rhombohedral MgZnSi2O6 (space group R3), vanadium substituting for Si (site 1 of 2), 1 in 8 | DFT (PBEsol) | substitution energy E_sub 1.75 eV
hexagonal Ti3Si3N8 (space group P-6), Al substituting for Ti, 1 in 6 | DFT (PBEsol) | substitution energy E_sub 1.68 eV
rhombohedral SnSiGe2 (space group R3m), In substituting for Sn, 1 in 7 | PET-OMat-S (machine-learned potential) | substitution energy E_sub 0.31 eV
NbWS3Te (space group P3m1), I substituting for Te, under +0.8% of biaxial strain in the (0001) plane (on the ordered crystal's own axes), 1 in 4 | rev-vdW-DF2 | substitution energy E_sub 0.12 eV
rhombohedral Co8GeSi7 (space group R3), Au substituting for Co (site 4 of 4), 1 in 16 | DFT (PBEsol) | substitution energy E_sub 2.65 eV
Sc2Ge2S5 (space group P-3m1), Cl substituting for S (next to 3 Ge and 3 Sc), 1 in 20 | DFT-LDA (remark: doubtful: it includes the strain energy of another functional's geometry) | substitution energy E_sub 0.66 eV
In3P2Sb (space group P3m1), Ge substituting for Sb, under +2% of biaxial strain in the (0001) plane ({111} on the underlying cubic axes), 1 in 4 | MACE-MPA-0 (machine-learned potential) | substitution energy E_sub 0.27 eV
triclinic InGa4Al2Sb7 (indium gallium aluminum antimonide) (space group P1), Mg substituting for Al (site 2 of 2), 1 in 4 | MACE-MPA-0+D3(BJ) (machine-learned potential) | substitution energy E_sub -0.05 eV
tetragonal SiGe (space group I-4m2), Al substituting for Si (next to 2 Ge and 2 Si), 1 in 15 | DFT (PBEsol) | substitution energy E_sub 0.64 eV
trigonal Ti4BNS2 (space group P-3m1), As substituting for N, 1 in 4 | DFT (PBE) (remark: doubtful: it includes the strain energy of another functional's geometry) | substitution energy E_sub 3.15 eV
D022 titanium trialuminide, Nb substituting for Ti, 1 in 9 | SevenNet-l3i5 (machine-learned potential) | substitution energy E_sub 0.03 eV
4H-carborundum (space group P63mc), P substituting for Si (site 1 of 2), 1 in 16 | RPBE | substitution energy E_sub 2.14 eV
trigonal ScCuSi (scandium copper silicide) (space group P31m), Ti substituting for Sc, 1 in 9 | SevenNet-l3i5 (machine-learned potential) | substitution energy E_sub 0.36 eV
wolframite-type ScTaO4 (space group P2/c), Zr substituting for Sc, 1 in 4 | PET-OMat-S (machine-learned potential) | substitution energy E_sub 0.83 eV
tetragonal Si3CGe2 (space group I-4m2), P substituting for C, 1 in 5 | SCAN (remark: doubtful: it includes the strain energy of another functional's geometry) | substitution energy E_sub -2.14 eV
hexagonal TaMoS2Se2 (space group P-6m2), As substituting for S, 1 in 8 | DFT-LDA (remark: doubtful: it includes the strain energy of another functional's geometry) | substitution energy E_sub 1.93 eV
rhombohedral Ti7WC4 (titanium tungsten carbide) (space group R3m), Cl substituting for C (next to 6 Ti), 1 in 8 | DFT (PBEsol) | substitution energy E_sub 1.63 eV
Sn2Ge5Si (space group P3m1), In substituting for Sn (next to 3 Ge and 1 Si), 1 in 8 | DFT (PBEsol) | substitution energy E_sub 0.30 eV
monoclinic GST225 (space group Cm), Al substituting for Ge (site 2 of 2), 1 in 8 | PET-OMat-S (machine-learned potential) | substitution energy E_sub -0.33 eV
rhombohedral InGaP2 (indium gallium phosphide) (space group R3m), Zn substituting for In (site 1 of 2), 1 in 8 | RPBE (remark: doubtful: it includes the strain energy of another functional's geometry) | substitution energy E_sub 0.46 eV
tetragonal Ta-W-Mo compound TaWMo (space group I4mm), Zr substituting for Ta, 1 in 9 | DFT (PBEsol) | substitution energy E_sub 0.50 eV
β-Cr2N (space group P-31m), C substituting for N (site 1 of 2), 1 in 9 | r2SCAN meta-GGA | substitution energy E_sub 0.96 eV
rhombohedral Mg2AgCuSb2 (magnesium silver copper antimonide) (space group R3m), Cd substituting for Cu, 1 in 4 | DFT (PBE) | substitution energy E_sub 0.85 eV
chalcopyrite copper aluminium disulphide, Si substituting for Al, 1 in 8 | DFT (PBE) | substitution energy E_sub 2.87 eV